Computed values

gaseous Sn(vinyl)4, name: tetravinyltin by ωB97X-D3(BJ) -> center–ligand internuclear distance R(Sn–C) 2.119 Å, smallest C–Sn–C bond angle 108 deg, widest angle at tin between two Sn–C bonds 112 deg
gaseous SnMe2F⁻, singlet, anion of: fluorodimethyltin by ωB97X-D3(BJ) -> center–ligand internuclear distance R(Sn–C) 2.219 Å, Sn–F separation 2.042 Å, C–Sn–C interatomic angle 92 deg, θ(C–Sn–F) 93 deg
gaseous SnMe3(SMe)⁺, doublet, cation of: (methanethiolato)trimethyltin by ωB97X-D3(BJ) -> center–ligand internuclear distance R(Sn–C) 2.112 Å, Sn–S separation 2.582 Å, smallest C–Sn–C bond angle 116 deg, widest angle at tin between two Sn–C bonds 118 deg, θ(C–Sn–S) 99 deg
gaseous Sn(tBu), name: (tert-butyl)tin by ωB97X-D3(BJ) -> center–ligand internuclear distance R(Sn–C) 2.198 Å
gaseous SnMe3(OMe), name: methoxotrimethyltin by ωB97X-D3(BJ) -> center–ligand internuclear distance R(Sn–C) 2.129 Å, Sn–O separation 1.980 Å, smallest C–Sn–C bond angle 112 deg, widest angle at tin between two Sn–C bonds 114 deg, minimum C-Sn-O angle 103 deg, θ_max(C–Sn–O) 107 deg
gaseous SnMe(NH2)2, name: diamido(methyl)tin by ωB97X-D3(BJ) -> Sn–C separation 2.156 Å, center–ligand internuclear distance R(Sn–N) 2.043 Å, minimum C-Sn-N angle 104 deg, θ_max(C–Sn–N) 107 deg, N–Sn–N interatomic angle 101 deg
gaseous SnMe3(NEt2)⁺, doublet, cation of: (diethylamido)trimethyltin by ωB97X-D3(BJ) -> center–ligand internuclear distance R(Sn–C) 2.111 Å, Sn–N separation 2.184 Å, smallest C–Sn–C bond angle 116 deg, widest angle at tin between two Sn–C bonds 118 deg, minimum C-Sn-N angle 100 deg, θ_max(C–Sn–N) 102 deg
gaseous SnMe2I2⁻, doublet, anion of: diiododimethyltin by ωB97X-D3(BJ) -> center–ligand internuclear distance R(Sn–C) 2.163 Å, center–ligand internuclear distance R(Sn–I) 2.897 Å, C–Sn–C interatomic angle 104 deg, minimum C-Sn-I angle 96 deg, θ_max(C–Sn–I) 97 deg, I–Sn–I interatomic angle 159 deg
gaseous SnEt2Cl2, name: dichlorodiethyltin by ωB97X-D3(BJ) -> center–ligand internuclear distance R(Sn–C) 2.116 Å, center–ligand internuclear distance R(Sn–Cl) 2.330 Å, C–Sn–C interatomic angle 125 deg, θ(C–Sn–Cl) 106 deg, Cl–Sn–Cl interatomic angle 105 deg
gaseous SnMe3(NCO) by PBE0-D3(BJ) -> central-atom-to-ligand Sn-C distance 2.136 Å, central-atom-to-ligand Sn-N distance 2.049 Å, IAO charge on the central Sn 1.34 e, QTAIM charge on the central Sn 1.78 e